Computed values

With HSE06, we obtain for H4 Pd1 Sr1 [Immm, #71] (+4.5% [001]/[100] shear strain) a lowest optical phonon frequency at Γ (imaginary shown as negative) of 101.0 cm⁻¹.
With SevenNet-l3i5 (machine-learned potential), we obtain for Br5 Na2 Ni1 [I4mm, #107] (remark: doubtful: it relaxed to a cell whose proportions differ from the given one's by over 8%; without LO-TO splitting) a maximum zone-center phonon frequency (no LO-TO splitting) of 230 cm⁻¹.
Calculations on Cu1 Mn1 [P4/mmm, #123] with MS-PBEl yield a cell volume per atom of 12.8 A^3/atom.
With r2SCAN, we obtain for galena (PbS) [Fm-3m, #225] (-2% biaxial strain parallel to (111)) a strain energy of 5.755 meV/atom and a ⟨σ_∥⟩ (tension positive) of -1.756 GPa.
Calculations on F6 Ga1 Rh1 [R-3, #148] with r2SCAN0 yield a cell volume per atom of 11.5 A^3/atom.
Calculations on pyrochlore Lu2V2O7 [Fd-3m] (-1.2% uniaxial strain along [110]) with r2SCAN+D3(BJ) yield a cell volume per atom of 10.9 A^3/atom.
With HSE06, we obtain for Ag1 Hg2 In1 S4 [Cm, #8] a calculated E_gap of 0.71 eV.
Calculations on In3 P1 Te2 [I4/mmm, #139] with TM yield a cell volume per atom of 26.0 A^3/atom.
Calculations on La2 Ru2 Zn1 [Immm, #71] with BEEF-vdW yield a D(E) averaged from about 0.2 eV below to about 0.2 eV above E_F of 0.605 states/eV per atom.
With RPA@r2SCAN, we obtain for H4 Li4 O1 S3 [Pm, #6] (remark: doubtful: the cell and its end members may not have kept one structure) an alloy formation enthalpy from the Ama2 parent compounds LiOH and LiSH of 23.59 meV/atom.
With LDA, we obtain for Zr3TaCN3 [Amm2] (remark: doubtful: it includes the strain energy of another functional's geometry) an E_form of -1.71 eV per atom.
Calculations on ordered Ba0.75Sr0.25AgP0.5As0.5 [Cm, #8] with PET-OMat-S (machine-learned potential) yield an aggregate shear-wave velocity V_S of 2.232 km s⁻¹ and a Θ_D (elastic) of 246.1 K.
With HSE06, we obtain for tetragonal SiS2 [I-42d] (+3.38% shear strain between [110] and [001]) a calculated lowest direct band-gap energy E_dir of 4.326 eV.
With MACE-MPA-0 (machine-learned potential), we obtain for Al1 B1 Ga2 Sb4 [P3m1, #156] (-2% biaxial strain parallel to (0001)) a lowest optical phonon frequency at Γ (imaginary shown as negative) of 38.04 cm⁻¹.
Calculations on Cd2 Cu1 Pt3 [P-3m1, #164] with PET-OMAD-S (machine-learned potential) yield a bulk modulus B of 173 GPa.
With BLYP, we obtain for In2 K1 Pb1 Rb1 Sn1 [Imm2, #44] an E_form of -0.29 eV per atom.
Calculations on Au4 Bi3 In2 Sb2 Sn1 [I-42m, #121] with PBEsol yield a D(E) averaged from about 0.4 eV below to about 0.4 eV above E_F of 0.423 states/eV per atom, a maximum zone-centre vibrational frequency of the computational cell of 137.8 cm⁻¹ and an alloy formation enthalpy from the P-4m2 parent compounds Au2InSn2Sb and Au2InBi2Sb of -1.692 meV/atom.
Calculations on Au1 Ni3 Sn2 [P-3m1, #164] with AM05 yield a D(E) averaged from about 0.2 eV below to about 0.2 eV above E_F of 0.403 states/eV per atom.
Calculations on Al1 Ca1 Sr2 [P4mm, #99] with OFR2 yield a D(E) averaged from about 0.2 eV below to about 0.2 eV above E_F of 0.930 states/eV per atom and an average v_F of 3.651 10⁵ m/s.
Calculations on Au1 Ca2 Pd1 [Fm-3m, #225] (-1% biaxial strain parallel to (110)) with SOGGA (remark: without LO-TO splitting) yield a maximum zone-center phonon frequency (no LO-TO splitting) of 225 cm⁻¹.
Calculations on Mo5Nb3 [P4/mmm] with PET-OMAD-S (machine-learned potential) yield a lowest optical phonon frequency at Γ (imaginary shown as negative) of 67.99 cm⁻¹.
With MACE-MPA-0 (machine-learned potential), we obtain for ordered Cs2CdSe1.5S0.5 [Cm, #8] a cell volume per atom of 39.1 A^3/atom.
With r2SCAN, we obtain for C1 Ti3 [Cmmm, #65] a volumetric mass density of 4.456 g/cm3, an average nearest-neighbor distance of 2.089 Å, a cell parameter a of 4.285 Å, a b of 8.933 Å, a lattice parameter c of 3.031 Å and a mean distance d_avg of the 6 nearest atoms from the C site of 2.095 Å.
Calculations on Hf1 O6 V1 W1 [P312, #149] with PET-OMat-S (machine-learned potential) (remark: not the ground state) yield a bulk modulus B of 209 GPa.